An In atom (neighbours O at 2.12, 2.12, 2.21 and 2.24 Å; nearest metal In at 3.13 Å; 2.05 Å from the defect) at an O vacancy (charge +1; the missing O was bonded to 3 In; nearest metals In at 1.9 Å, In at 2.1 Å, In at 2.7 Å, Zn at 3.0 Å and Zn at 3.3 Å) in amorphous In-Zn-O with In:Zn = 1:1 was studied in HSE06 on r2SCAN geometries (remark: a learned potential made the glass; this form is never the stable one in HSE06), where its N$_{s}$↑ − N$_{s}$↓ in the atom's PAW sphere equals 0.050 electrons, its n$_{p}$↑ − n$_{p}$↓ within the atomic PAW sphere equals 0.053 electrons and its atomic d spin population ρ$_{d}$ within the PAW radius equals 0.010 electrons.
Within r2SCAN+rVV10, the etch step (*Si)2SiF2 + HCl(g) → (*Si)SiClF2 + *SiH (HCl breaking the Si-Si back bond; once the site has reacted with 1 F2) on Si(111) with a monolayer of F (one on each outermost Si atom) (periodic slab with a lateral area of 1.15 nm²) (remark: an adsorbed atom starts beneath the surface; other bonds change too) is found to have an interatomic distance between the newly bonded Si and Cl atoms in the product of 2.04 angstrom and an interatomic distance between the newly bonded Si and H atoms in the product of 1.47 angstrom.